Q: What does r2SCAN meta-GGA give for CaMgIn₂ [Pnma]?
A: The hyperbolic window width is 0.00 eV and the avg. Im ε_inter for λ from 800 to 2500 nm is 40.

Q: What does r2SCAN meta-GGA give for K₂GaF₅ [C2/m]?
A: The mean Bader atomic volume of potassium is 18.3 Å^3, the mean Bader atomic volume of gallium is 6.5 Å^3 and the mean Bader atomic volume of fluorine is 14.5 Å^3.

Q: What does r2SCAN meta-GGA give for Zr₈N₇ [C2/m]?
A: The average partial charge on zirconium by Bader partitioning is 1.74 e and the average partial charge on nitrogen by Bader partitioning is -1.98 e.

Task: estimate the r2SCAN meta-GGA result for MgRh₆GeAs₃ [P-6m2].
Answer: avg. Im ε_inter for λ from 800 to 2500 nm 33

Q: What does r²SCAN+rVV10 give for PbSn₃Se₄ [Cmmm]?
A: The solar absorptance α_s (opaque) is 43 %, the daylight transmission at 10 nm thickness is 10 %, the hyperbolic window width is 0.00 eV and the avg. Im ε_inter for λ from 800 to 2500 nm is 16.

Task: estimate the r2SCAN meta-GGA result for Ta₄ZnAlC₂ [P-6m2].
Answer: nearest-neighbour bond length d(Ta–C) 2.16 Å, nearest-neighbour bond length d(Ta–Zn) 2.83 Å and nearest-neighbour bond length d(Ta–Al) 2.86 Å

Q: What does r²SCAN+rVV10 give for C₁₅H₁₇N₃O₅ [P2₁]?
A: The electron effective mass is 16.00 m₀.

Q: What does r2SCAN meta-GGA give for Mg3Ga4Al4 [Immm]?
A: The bare plasma frequency ω_pl is 5.67 eV, the rms electron group velocity at E_F is 8.59 ×10⁵ m/s, the ρ_0λ product is 13.9 ×10⁻¹⁶ Ω m², the minimum plasma frequency is 4.95 eV, the ω_p,max is 6.45 eV and the resistivity scaling figure of merit ρλ for the best axis is 11.1 ×10⁻¹⁶ Ω m².

Q: What does r2SCAN meta-GGA give for Na₄Ag₂AsP [Amm2]?
A: The mean atomic volume is 22 Å3/atom.

Q: What does r2SCAN meta-GGA give for Y₃Sn₄ [Cmcm]?
A: The shear modulus μ is 38.9 GPa, the E is 97.6 GPa, the ν is 0.25, the mass per unit volume is 6.41 g cm⁻³, the hydrostatic bulk modulus is 65.9 GPa and the universal anisotropic index is 0.24.

Task: estimate the r2SCAN meta-GGA result for Pd₆Au₅In [Immm].
Answer: interband contribution to ε_2 at 3 eV 9.6 and interband contribution to ε_2 at 5 eV 5.0

Task: estimate the r²SCAN+rVV10 result for AgBi₂SbS₆ [R3].
Answer: electron effective mass 2.10 m₀

Q: What does r2SCAN meta-GGA give for MgPt₄ZnGa₂ [R-3m]?
A: The interband contribution to ε_2 at 0.5 eV is 67, the interband contribution to ε_2 at 0.75 eV is 33, the interband contribution to ε_2 at 1 eV is 13, the interband contribution to ε_2 at 1.25 eV is 8.2, the interband contribution to ε_2 at 1.5 eV is 7.0 and the interband contribution to ε_2 at 2 eV is 7.4.

Q: What does r2SCAN meta-GGA give for ScNi₂P₂ [P-3m1] (remark: metallic, and in good metals electrons carry most of the heat)?
A: The carrier thermal conductivity at 300 K according to the Wiedemann–Franz law is 24 W/m-K, the Pugh's ratio B/G is 2.44, the v_l is 6.43 km s⁻¹, the shear wave velocity is 3.31 km s⁻¹, the mean acoustic wave velocity is 3.70 km s⁻¹, the Θ_D is 454 K and the amorphous limit of the lattice thermal conductivity is 1.2 W/m-K.

Q: What does r2SCAN meta-GGA give for Cs₂KCdF₆ [Fm-3m]?
A: The mean atomic volume is 20 Å3/atom.

Q: What does r2SCAN meta-GGA give for CaRh₂Si₂ [I4/mmm]?
A: The mean atomic volume is 17 Å3/atom.

Q: What does r2SCAN meta-GGA give for Rb₂Sr(SeO₄)₂ [R-3m]?
A: The single-crystal elastic constant C11 is 66.5 GPa, the single-crystal elastic constant C12 is 35.1 GPa, the single-crystal elastic constant C13 is 24.6 GPa, the single-crystal elastic constant C33 is 74.9 GPa, the single-crystal elastic constant C44 is 21.9 GPa and the single-crystal elastic constant C14 is -2.4 GPa.

Task: estimate the r²SCAN+rVV10 result for BiMgInCl₆ [P-31c].
Answer: calculated direct-gap volume deformation potential a_V 4.18 eV and hydrostatic bulk modulus 16.6 GPa

Q: What does r2SCAN meta-GGA give for Ag₄Au₃Ga [Immm]?
A: The ε_1 at 633 nm is -19 and the ε″(633 nm) is 5.8.

Q: What does r2SCAN meta-GGA give for K(O₂)₄ [P1]?
A: The average partial charge on potassium by Bader partitioning is 0.91 e and the average partial charge on oxygen by Bader partitioning is -0.11 e.

Task: estimate the r²SCAN+U result for BaMnO(BO₃) [Pnma].
Answer: mean atomic volume 13 Å3/atom

Q: What does r2SCAN meta-GGA give for La₂Ni₁₅Al₂ [R-3m]?
A: The local magnetic moment on La is -0.06 μ_B.

Task: estimate the r2SCAN meta-GGA result for Zn2AlCr3Se8 [R-3m].
Answer: EFG V_zz (Zn) 0.34 ×10²¹ V/m², electric field gradient asymmetry η at the zinc nucleus 0.00, absolute value of eQV_zz/h at the zinc nucleus 1.01 MHz, highest Zn NQR frequency 0.302 MHz, EFG V_zz (Al) -0.199 ×10²¹ V/m² and electric field gradient asymmetry η at the aluminum nucleus 0.00

Task: estimate the r2SCAN meta-GGA result for Zr6In2Al [P-62m].
Answer: absorption cross section per unit volume of a small sphere in water from 400 to 700 nm 18 μm²/μm³ and absorption cross section per unit volume of a small sphere in water from 700 to 1350 nm 6.1 μm²/μm³

Task: estimate the r2SCAN meta-GGA result for Ra₂RuF₈ [C2/m].
Answer: max. atomic-sphere spin moment m_s 1.14 μ_B

Task: estimate the r²SCAN+rVV10 result for LiBiBr₄ [C2/m].
Answer: CB effective mass m_n* within the layers 0.37 m₀, DOS effective mass m_d* of the conduction band 0.58 m₀, conduction band effective density of states N_c at 300 K 1.1e+19 per cm³, E_CB2 − E_CB1 0.88 eV, m_h* 1.7 m₀ and in-plane hole mass 1.4 m₀

Task: estimate the r²SCAN+rVV10 result for K₂ReOBr₅ [I4mm].
Answer: energy above the convex hull 68 meV/atom, cohesive energy 3.51 eV atom⁻¹, mass per unit volume 4.40 g cm⁻³ and formation enthalpy with spin-orbit coupling -1.271 eV atom⁻¹

Task: estimate the r2SCAN meta-GGA result for NbFeGa [Imma].
Answer: ρλ along the worst axis 16.1 ×10⁻¹⁶ Ω m² and charge-current spin polarization P_j 13 %

Q: What does r2SCAN meta-GGA give for RbHSO4 [Pc]?
A: The Rb 4p orbital occupancy per atom is 6.0, the band center ε_4p − E_VBM of occupied Rb states is -7.99 eV, the H 1s orbital occupancy per atom is 0.4, the band center ε_1s − E_VBM of occupied H states is -8.41 eV, the S 3p orbital occupancy per atom is 1.3 and the band center ε_3p − E_VBM of occupied S states is -5.97 eV.

Q: What does r²SCAN+rVV10 shifted to the HSE06 gap give for Cs₂KAsBr₆ [Fm-3m]?
A: The refractive index n (λ → ∞) is 1.95, the optical dielectric constant is 3.80, the refractive index at 589 nm is 2.04, the Abbe number is 13, the direct optical absorption onset E_onset at 1 μm⁻¹ is 3.68 eV and the calculated E_onset − E_g is 0.00 eV.

Task: estimate the r²SCAN+rVV10 result for RbLiPaS₃ [P2₁/m].
Answer: magnetic moment 0.0 μB per atom

Q: What does r²SCAN+rVV10 give for C₁₂H₂₄MnN₁₀O₈ [P-1]?
A: The DOS effective mass m_d* of the conduction band is 4.4 m₀, the conduction band effective density of states N_c at 300 K is 2.3e+20 per cm³, the gap to the next-higher conduction band in the same spin channel is 0.22 eV, the separation between the spin-up and spin-down conduction band minima is 0.05 eV, the effective hole mass for density of states calculations is 15 m₀ and the hole effective density of states (Nv) at 300 K is 1.5e+21 per cm³.